First-principles data

[r2SCANh] CrHf7N16Sr8 (C2/m): volume = 14 Å³ per atom